{"formula": "clean InAs(001)(2×4)-β2", "case": "reaction PH2C(CH3)3(g) → PHC(CH3)3* + H* (dissociative adsorption) at the two atoms of one dimer (bare As and bare As), dimer of the uppermost layer, lateral cell area of 2.96 nm²", "xc": "r²SCAN+rVV10", "length of the newly formed P-As bond in the product [angstrom]": 2.32, "length of the newly formed H-As bond in the product [angstrom]": 1.51}